- ZnCu2GeSe2Te2 [Fmm2]: HISS (remark: doubtful) calculated smallest direct gap 0.702 eV
- GeTiO4 [C222_1]: HSE03 calculated smallest direct gap 5.998 eV
- Tl2HSBr [P2_1/m], uniaxially strained by -1% along [100]: DFT (r2SCAN) calculated smallest direct gap 2.215 eV
- NbLa2KO6 [C2/m]: hybrid DFT (HSE06) calculated smallest direct gap 5.322 eV